With Stillinger-Weber (force field), we obtain for ordered Hg0.25Zn0.75S [#115] (+2.4% equibiaxial strain in (001), other strain components zero) a strain-induced change in total energy of 12.45 meV atom⁻¹ and a ⟨σ∥⟩ (tension positive) of 3.839 GPa.
With PET-OMat-S (machine-learned potential), we obtain for CuPt-ordered InGaSb2 [R3m] (-2% biaxial strain in the (0001) plane) (remark: without LO-TO splitting) a highest Γ-point phonon frequency of 198 cm⁻¹.